1. AlGaSb2 (P-4m2), Be replacing Ga, an ordered alloy, with the pure elements as reservoirs: hybrid DFT (HSE06) (remark: not checked against measurements) formation energy with the Fermi level at midgap 0.51 eV, most stable charge state with the Fermi level at midgap -1 e, formation energy E_f of the defect with charge -1 for a Fermi level at the top of the valence band 1.06 eV
2. amorphous In-Zn oxide (In:Zn = 5:1), O atom (neighbours Zn at 1.97 Å (which has 4 O), In at 2.07 Å (6 O), In at 2.14 Å (5 O); 2.97 Å from the defect) at interstitial H (charge -1; as H on metal; nearest metals In at 1.8 Å, In at 1.9 Å, In at 3.0 Å, In at 3.5 Å and Zn at 3.6 Å): DFT (r2SCAN) (remark: not checked against measurements; a learned potential made the glass; usually not the lowest form at this charge; without the cell's charged background, about 0.2 eV higher per unit of positive charge; with the core hole its sign may differ) O 1s binding energy shift without final-state effects, relative to the O average in the defect-free film -0.12 eV, O 1s binding energy shift without final-state effects, relative to the same atom in the absence of the defect -0.38 eV
3. dissociation of adsorbed Ir(CH2CHCH2)(CO)3 to adsorbed Ir(CH2CHCH2)(CO)2 and CO on the Ir(211) surface with CH2CHCH2 preadsorbed at a coverage of 2.2 nm⁻², 1.82 nm² cell: optB88-vdW//rev-vdW-DF2 (remark: the same calculation in rev-vdW-DF2 missed its lab check on clean surfaces' barriers; it may split as it lands) intrinsic activation energy of the surface step, from the adsorbed reactant 0.33 eV
4. Zn2SnO4 (P4122) with Zr on 12.5% of the Sn sites (1.5×10²¹ cm⁻³), periodic array of neutral dopants, at the undoped r2SCAN lattice, no spin-orbit coupling: HSE06 on r2SCAN geometries (remark: not checked against measurements) change in energy with doping of the lowest level arising from valence band edge splitting -0.080 eV, VBM spectral weight (lowest split component) 10 %, energy of the second-lowest VBM-derived level in the doped crystal relative to the undoped VBM 0.004 eV, weight of the second-lowest split VBM level in the spectral function 88 %
5. interstitial H in amorphous In2O3 (in cells of 150 atoms), 150-atom sample no. 2, Fermi level at the conduction band minimum, against ½H2: DD-PBE0 (remark: a learned potential made the glass; the activation energy is too high, to judge by measurements on In-Ga-Zn oxides) E_form,min + E_mig (long-range), charge +1 -0.14 eV
6. amorphous In-Ga-O with In:Ga = 2:1, Ga atom (bonded to 4 O at 1.83 to 1.93 Å), defect-free, quenched sample 4: HSE06 on r2SCAN geometries (remark: such values missed their lab check; a learned potential made the glass) ⁷¹Ga quadrupolar coupling constant C_Q 23.9 MHz
7. Si on C's site near the interface of nitrided SiO2 on the polar faces of 4H-SiC, 0.7 Å into the 4H-SiC from interface 1, the Si face, (0001), of 4H-SiC against nitrided SiO2, at a site bonded to 4 Si, Fermi level at the VBM of 4H-SiC, against Si and graphite: HISS (remark: one site in one model; includes a wider rearrangement of the stack; its rebonding leaves an atom further out short of a bond; not converged with the cell's size; not checked against measurements) formation energy of the defect with charge q = +4 0.96 eV
8. diamond cubic Si (Fd-3m), Al on Si's site next to interstitial C, net spin 1 μB at charge 0 and 0 μB at charge -1, in a metastable form at charge 0: DD-r2SCAN (remark: such values missed their lab check) vertical emission energy for radiative capture of an electron by the defect in charge state 0 0.39 eV, vertical photoionization energy for electron emission from charge state -1 0.59 eV, vertical photoluminescence energy for hole capture at charge -1 0.56 eV, optical ionization energy (vertical) for hole detrapping from charge 0 0.76 eV
9. reaction Ru(hfac)2(CO)2(g) + Si2H6(g) → Ru(s) + 2 SiH3OC(CF3)(CHC(CF3)(O))(g) + 2 CO(g), hfac: hexafluoroacetylacetonate: r2SCAN+rVV10//rev-vdW-DF2 (remark: this method missed its lab check, putting depositions too far uphill) electronic energy change of the reaction, ΔE 1.60 eV, Gibbs free energy of reaction at 200 °C and 1 bar partial pressure of each gas -0.25 eV, Gibbs free energy of reaction at 300 °C and 1 bar partial pressure of each gas -0.61 eV, Gibbs free energy of reaction at 400 °C and 1 bar partial pressure of each gas -0.97 eV
10. AlInP2 (P-4m2), Si replacing Al, with the pure elements as reservoirs: rev-vdW-DF2 with HSE06 band edges (remark: not checked against measurements) formation energy with the Fermi level at midgap 1.33 eV, most stable charge state with the Fermi level at midgap 1 e
11. gaseous GeF4(PMe3), name: tetrafluoro(trimethylphosphine)germanium: G0W0@ωB97X-D3(BJ)//ωB97X-D3(BJ) binding energy of occupied level 7, counted from the highest, with levels of like energy grouped 15.5 eV, binding energy of occupied level 8, counted from the highest, with levels of like energy grouped 15.6 eV, binding energy of occupied level 9, counted from the highest, with levels of like energy grouped 16.2 eV, binding energy of occupied level 10, counted from the highest, with levels of like energy grouped 16.2 eV, binding energy of occupied level 11, counted from the highest, with levels of like energy grouped 16.8 eV, binding energy of occupied level 12, counted from the highest, with levels of like energy grouped 18.6 eV
12. amorphous In-Zn oxide (In:Zn = 1:2), In atom (with a share of the trapped electrons; neighbours O at 2.17, 2.20, 2.23, 2.24 and 2.24 Å; nearest metal Zn at 3.17 Å; 2.1 Å from the defect) at an O vacancy (charge 0; the missing O was bonded to 2 In and 2 Zn; nearest metals Zn at 1.7 Å, In at 2.1 Å, In at 2.1 Å, Zn at 2.7 Å and Zn at 3.3 Å): HSE06 ΔSCF on r2SCAN geometries (remark: not checked against measurements; a learned potential made the glass; it may ionize in a larger cell) E_B(In 3d) − ⟨E_B(In 3d, defect-free film)⟩ -0.11 eV
13. the reaction Ni(CO)4* → Ni(CO)3* + CO* on Al/Ni-terminated NiAl(110) precovered with 22.4 Ni per nm², 0.94 nm² cell: r2SCAN+rVV10//rev-vdW-DF2 (remark: the same calculation in rev-vdW-DF2 missed its lab check on clean surfaces' barriers; may include the slab's own magnetism; the clean surface was searched harder than the layer; the clean surface's value is doubtful) transition-state energy relative to that on the clean surface, both referenced to the gas phase -0.84 eV
14. fluorinated rutile GeO2(110), with 5.6 terminal F and 5.6 bridging F per nm², recoil ejection of F from the surface, kick along the outward normal to the F atom, which has 1 F-Ge bond to the surface and is outermost, 1.07 nm² cell at 0 K: r2SCAN molecular dynamics (remark: not checked against measurements) threshold recoil energy 5.27 eV, threshold recoil energy / frozen-atom removal energy 1.07
15. a Ga vacancy with added 2 H near the interface of Al2O3 on GaN(0001), 3.4 Å into the GaN from interface 1, the Ga face, (0001), of GaN against Al2O3: TASK (remark: one site in one model; one charge is only metastable; includes a wider rearrangement of the stack; the same calculation in HSE06 missed its lab check) ε(+4/+3) − E_VBM, GaN -0.18 eV, ε(+1/0) − E_VBM, GaN -0.33 eV
16. purple plague (AuAl2) (Fm-3m), Vac_Al migration, self-diffusion: optB86b-vdW on r2SCAN geometries (remark: not checked against measurements; activation energies built on it missed their lab check) barrier to long-range 3D migration 0.89 eV